DFT results

formula  symmetry  system  method  remark  result
HgZn3O4  #31  Au(Hg), 1 in 4  r²SCAN  -  unit-cell parameter a 6.621 Å; b-axis length 5.773 Å; lattice parameter c 5.433 Å; mean distance between the dopant and its 4 nearest neighbours 2.295 Å; ΔV_atom/V_atom -0.562 %
CaPt7Sb2P2  #139  Pb(Sb), 1 in 4  HISS  -  N(E) within ~0.4 eV of EF 0.287 states/eV per atom
BaIrSnGe  #129  (100) slab, 10.5 Å film  LDA  -  work function Φ 3.13 eV
Y2BiCu3O6  #12  -  LDA  doubtful: it includes the strain energy of another functional's geometry  formation energy per atom -2.11 eV/atom